First-principles data

crystal & space group & method & net magnetization [μ_B/atom] \\
\hline
Sc4C2SI & R-3m & r²SCAN & 0.00 \\
rhombohedral H26K28O & R3m, no. 160 & r2SCAN+rVV10 & 0.00 \\
tetragonal yttrium palladium silicide (Y2Pd5Si2) & P4/mmm, no. 123 & r²SCAN & 0.00 \\
triclinic Ca13O48Pb2Tc2Ti15 & P1, no. 1 & r²SCAN & 0.07 \\